Computed values

crystal  symmetry  theory  remark  magnetic moment per atom [μ_B/atom]  experiment
MnCoGe  #129  DFT (r2SCAN)  the magnetic order is undecided  1.53  MnCoGe (TiNiSi type, Pnma): saturation moment per atom 1.38 μB (approximate)